DFT results

At the r²SCAN level, an O atom (bonded to 2 In and 2 Zn; 3.10 Å from the defect) at an O vacancy (charge +2; the missing O was bonded to 2 In and 2 Zn; nearest metals Zn at 2.1 Å, Zn at 2.3 Å, In at 2.4 Å, In at 2.4 Å and Zn at 2.8 Å) in amorphous In-Zn-O with In:Zn = 1:2 (remark: such values missed their lab check; a learned potential made the glass; includes a lasting rearrangement of the glass) shows a quadrupole coupling C_Q of ¹⁷O of -3.38 MHz and a field-gradient asymmetry η of 0.71.
At the r²SCAN level, an In atom (bonded to 5 O; 3.28 Å from the defect) at an O vacancy holding one H (charge -1; as H on metal; the missing O was bonded to 1 In, 1 Ga and 1 Zn; nearest metals Ga at 1.5 Å, Zn at 1.7 Å, In at 2.3 Å, Zn at 3.0 Å and Zn at 3.3 Å) in amorphous InGaZnO4 of low density (5.24 g/cm³) (remark: such values missed their lab check, which had only other elements; a learned potential made the glass; it may ionize in a larger cell; metals trap two of the electrons, and in HSE06 such forms are almost never as stable as charge +1) shows a quadrupole coupling C_Q of ¹¹⁵In of -155 MHz and a field-gradient asymmetry η of 0.68.